When the (100) tricobalt boride surface [Pnma] (12.7 Å film) is calculated with r2SCAN+rVV10, the density of states within about 0.2 eV of the Fermi energy is 0.766 states/eV per atom, the near-E_F spin polarization is -50.07 % and the max. atomic spin moment m_s is 1.931 Bohr magnetons. When the (112̄0) NiPtRu₂ surface [R3m] (6.7 Å film) is calculated with DFT (r2SCAN), the density of states within about 0.2 eV of the Fermi energy is 1.349 states/eV per atom. When a (101̄0)-cut slab of IrRu₂Sc₃ (about 8 Å thick ({211} on the underlying cubic axes), with Co for the outermost Ir) is calculated with DFT (r2SCAN), the density of states within about 0.2 eV of the Fermi energy is 0.527 states/eV per atom, the near-E_F spin polarization is -5.72 % and the max. atomic spin moment m_s is 1.693 Bohr magnetons. We ran DFT-PBEsol on the (101) La₃MgY₂ surface [P4/mmm] (10.6 Å film) and found that its density of states within about 0.2 eV of the Fermi energy is 1.493 states/eV per atom. We ran WC on the (112̄0) Mo₂N₄TiV surface [P6̄m2] (4.2 Å film) and found that its density of states within about 0.2 eV of the Fermi energy is 0.704 states/eV per atom. We ran DFT (r2SCAN) on the (0001) surface of Au2Bi3 [P63/mmc] (6.7 Å film) (remark: doubtful) and found that its density of states within about 0.2 eV of the Fermi energy is 0.801 states/eV per atom. We ran DFT-PBEsol on the (001) Sn₂Sr₅ surface [C2/c] (8.4 Å film) and found that its density of states within about 0.2 eV of the Fermi energy is 0.708 states/eV per atom. We ran mBEEF on the (001) Ge₂YZn₂ surface [Cmcm] (4.0 Å film) (remark: doubtful) and found that its density of states within about 0.2 eV of the Fermi energy is 0.336 states/eV per atom. When the (101̄0) NiAs-type palladium monotelluride surface (10.8 Å film) is calculated with SCAN+rVV10, the density of states within about 0.2 eV of the Fermi energy is 0.444 states/eV per atom. When the (101̄1) cobalt surface [P6/mmm] (9.8 Å film) is calculated with DFT-PBEsol, the density of states within about 0.2 eV of the Fermi energy is 1.037 states/eV per atom, the near-E_F spin polarization is -69.48 % and the max. atomic spin moment m_s is 1.910 Bohr magnetons. We ran DFT (r2SCAN) on W4Mo3 [C2/m] and found that its density of states within about 0.2 eV of the Fermi energy is 0.468 states/eV per atom. When a sheet of ScIBr [P21/m] (2 layers) is calculated with DFT (r2SCAN) (remark: doubtful: the cells may differ in a second way, such as a distortion that only some of them made, so their differences needn't come from the stated change), the density of states within about 0.2 eV of the Fermi energy is 0.723 states/eV per atom. We ran DFT-PBEsol on the (100) Cu₃NiPt₂ surface [C2/m] (7.8 Å film) and found that its density of states within about 0.2 eV of the Fermi energy is 0.837 states/eV per atom. We ran r2SCAN+SOC on the (100) surface of SrCa4Ag2 [P21/m] (7.7 Å film) and found that its density of states within about 0.2 eV of the Fermi energy is 0.750 states/eV per atom. When the (110) S₄Sc₅Si surface [I4/m] (17.5 Å film) is calculated with HSE12s, the density of states within about 0.2 eV of the Fermi energy is 0.372 states/eV per atom. We ran BEEF-vdW on the (001) surface of B19 VPt [Pmma] (19.0 Å film) and found that its density of states within about 0.2 eV of the Fermi energy is 1.143 states/eV per atom. When the (110) surface of NiCuAl2 [P4/mmm] (8.2 Å film) is calculated with LDA (VWN), the density of states within about 0.2 eV of the Fermi energy is 0.358 states/eV per atom. When the (110) N₂VZr₂ surface [C2/m] (16.4 Å film) is calculated with r2SCAN+SOC, the density of states within about 0.2 eV of the Fermi energy is 0.492 states/eV per atom. When a sheet of HfTaSe2Te2 [C2/m] (2 layers) is calculated with r2SCAN+D3(BJ) (remark: doubtful), the density of states within about 0.2 eV of the Fermi energy is 0.477 states/eV per atom. When the (100) surface of LaRu2Ge2 [I4/mmm] (8.5 Å film) is calculated with HSE12s, the density of states within about 0.2 eV of the Fermi energy is 0.678 states/eV per atom. We ran DFT (r2SCAN) on the (110) surface of V3CoNi2 [P4/mmm] (8.9 Å film) and found that its density of states within about 0.2 eV of the Fermi energy is 1.074 states/eV per atom. When RhSnY₂ [P2₁/m] is calculated with HISS, the density of states within about 0.2 eV of the Fermi energy is 0.353 states/eV per atom. When HfPdSi [P6̄2m] is calculated with OFR2, the density of states within about 0.2 eV of the Fermi energy is 0.383 states/eV per atom. When the (001) Ir₂Ni surface [Pnma] (3.9 Å film) is calculated with HISS, the density of states within about 0.2 eV of the Fermi energy is 0.343 states/eV per atom, the near-E_F spin polarization is -24.87 % and the max. atomic spin moment m_s is 1.105 Bohr magnetons. We ran DFT-PBEsol on the (11-20) surface of NiTeS2 [R-3m] (5.1 Å film) and found that its density of states within about 0.2 eV of the Fermi energy is 0.550 states/eV per atom. When the (100) MoO₄Ta surface [Cmmm] (3.5 Å film) is calculated with BEEF-vdW, the density of states within about 0.2 eV of the Fermi energy is 0.775 states/eV per atom. When the (010) Ag₅Cu surface [Cm] (7.1 Å film) is calculated with hybrid DFT (HSE06) (remark: doubtful), the density of states within about 0.2 eV of the Fermi energy is 0.245 states/eV per atom. We ran hybrid DFT (HSE06) on F₃OW [Cmcm] and found that its density of states within about 0.2 eV of the Fermi energy is 0.469 states/eV per atom. When the (101̄0) layered LiMoO₂ surface [R3̄m] (5.6 Å film) is calculated with DFT-PBEsol, the density of states within about 0.2 eV of the Fermi energy is 0.370 states/eV per atom. When CGeSi₆ [R3m] is calculated with BLYP, the density of states within about 0.2 eV of the Fermi energy is 0.041 states/eV per atom. We ran DFT-PBEsol on the (11-20) surface of Ag3Al [R-3m] (7.2 Å film) and found that its density of states within about 0.2 eV of the Fermi energy is 0.254 states/eV per atom. We ran DFT-PBEsol on the (010) Fe₃Ni surface [Immm] (9.8 Å film) and found that its density of states within about 0.2 eV of the Fermi energy is 0.981 states/eV per atom, its near-E_F spin polarization is -62.90 % and its max. atomic spin moment m_s is 2.763 Bohr magnetons.